| crystal | case | functional | remark | result |
|---|---|---|---|---|
| Se vacancy with added NH near the interface of amorphous HfO2 on monolayer WSe2 | 1.6 Å from interface 1, on the WSe2 monolayer side | r2SCAN+rVV10 | one site in one model; the passivant doesn't stay bonded at the defect; the same calculation in HSE06 missed its lab check | (0/-2) charge transition level above the VBM of monolayer WSe2 1.40 eV |
| H-decorated V_O near the interface between amorphous Al2O3 and monolayer WSe2 | in the amorphous Al2O3, 1.7 Å away from interface 1 | HSE06+D3(BJ) | one site in one model; one charge is only metastable; the passivant doesn't stay bonded at the defect; a nearby site is lower; a lower state of another sort isn't counted; includes a wider rearrangement of the stack; an unsure charge correction; its depth differs with its charge; this method missed its lab check | (+3/+1) charge transition level above the VBM of monolayer WSe2 -0.67 eV |